First-principles data

Formula, Symmetry, Case, Functional, Remark, Result
"zinc-blende ZnS(110) with one H2S per top-layer Zn, one third dissociated to SH + H", -, "O atom (bonded to Mo; accepting an H bond from S; one of 2 alike) of intact adsorbed MoO2Cl2, coverage 0.82 × 10¹⁴ cm⁻²", r2SCAN ΔSCF on r2SCAN+rVV10 geometries, "not checked against measurements; the surface is metastable, as it has a lower form; less sure, as electrons probably drifted into a level that the hole pulls down", core-level O 1s binding-energy shift (relative to O bonded to Mo in gaseous MoO2Cl2) -2.53 eV; final-state (screening) part of the O 1s shift (relative to O bonded to Mo in gaseous MoO2Cl2) -1.65 eV
alpha-Al2O3, #167, "Y–vacancy complex (Y_Al–V_Al), charge -3, atom: O with 2 Al at 1.71 to 1.79 Å and 1 Y at 1.98 Å, 2.0 Å from the defect", HSE06 ΔSCF on r2SCAN geometries, such values missed their lab check, core-level O 1s binding-energy shift (relative to the perfect crystal) -2.51 eV
amorphous oxide of In and Zn in the atomic ratio 1:1, -, "O atom (neighbours In at 2.14 Å (which has 5 O), In at 2.15 Å (4 O), In at 2.16 Å (4 O); 1.53 Å from the defect) at an O vacancy (charge +2; the missing O was bonded to 4 In; nearest metals In at 1.7 Å, In at 2.5 Å, In at 2.7 Å, In at 2.7 Å and Zn at 3.5 Å)", HSE06 ΔSCF on r2SCAN geometries, "not checked against measurements; a learned potential made the glass; the structure isn't a minimum in HSE06; without the cell's charged background, about 0.2 eV higher per unit of positive charge", core-level O 1s binding-energy shift (relative to its element's mean in the defect-free film) 0.60 eV
amorphous Al2O3 on amorphous SiO2, -, O atom (bonded to 3 Al at 1.76 to 1.82 Å; 2.6 Å from the defect's centre; 2.9 Å into the amorphous Al2O3 from the interface) at an O vacancy (charge 0; 5.2 Å into the amorphous Al2O3 from the interface) in a stack, r2SCAN ΔSCF on HSE06 geometries, atoms' shifts narrowly missed their lab check; one small model of the interface, core-level O 1s binding-energy shift (relative to the mean line inside the amorphous Al2O3 without the defect) 0.62 eV
clean In0.5Ga0.5As(110) slab, -, "O atom (bonded to Ru, and to Ga and In of the surface) of intact adsorbed RuO4, coverage 0.69 × 10¹⁴ cm⁻²", r2SCAN ΔSCF on r2SCAN+rVV10 geometries, "not checked against measurements; the alloy is an ordered stand-in; a bond of the surface opens; less sure, as electrons probably drifted into a level that the hole pulls down", core-level O 1s binding-energy shift (relative to O bonded to Ru in gaseous RuO4) -4.12 eV; final-state (screening) part of the O 1s shift (relative to O bonded to Ru in gaseous RuO4) -2.33 eV
amorphous Al2O3 on amorphous InGaZnO4, -, O atom (bonded to 2 Al at 1.69 to 1.82 Å and 1 Ga at 1.84 Å; 3.2 Å from the defect's centre; 0.1 Å into the amorphous Al2O3 from the interface) at an O vacancy with added F (charge +1; 0.7 Å into the amorphous Al2O3 from the interface) in a stack, PBEsol ΔSCF on HSE06 geometries, atoms' shifts narrowly missed their lab check; one small model of the interface; includes a wider rearrangement of the stack, core-level O 1s binding-energy shift (relative to the same atom without the defect) 0.71 eV; initial-state part of the O 1s shift (relative to the same atom without the defect) 0.69 eV; final-state (screening) part of the O 1s shift (relative to the same atom without the defect) 0.02 eV
amorphous HfO2 on amorphous Al2O3, -, O atom (bonded to 3 Al at 1.79 to 1.91 Å; 2.5 Å from the defect's centre; 2.8 Å into the amorphous Al2O3 from the interface) at an O vacancy (charge 0; 3.1 Å into the amorphous Al2O3 from the interface) in a stack, PBEsol ΔSCF on HSE06 geometries, atoms' shifts narrowly missed their lab check; one small model of the interface, core-level O 1s binding-energy shift (relative to the same atom without the defect) 0.06 eV; initial-state part of the O 1s shift (relative to the same atom without the defect) 0.23 eV; final-state (screening) part of the O 1s shift (relative to the same atom without the defect) -0.17 eV
Al2O3 on cation-terminated In0.5Ga0.5As(001), -, "O atom (bonded to 1 Si at 1.70 Å, 1 Al at 1.88 Å and 1 In at 2.36 Å; bonded to the added Si; 0.4 Å into the amorphous Al2O3 from the interface) at a Ga dangling bond (backed by two As and one O) with Si in place of the Ga (charge 0; 0.2 Å into the In0.5Ga0.5As from the interface) in a stack", PBEsol ΔSCF on HSE06 geometries, atoms' shifts narrowly missed their lab check; one small model of the interface; the alloy is an ordered stand-in, core-level O 1s binding-energy shift (relative to the same atom without the defect) 0.55 eV; initial-state part of the O 1s shift (relative to the same atom without the defect) 0.58 eV; final-state (screening) part of the O 1s shift (relative to the same atom without the defect) -0.03 eV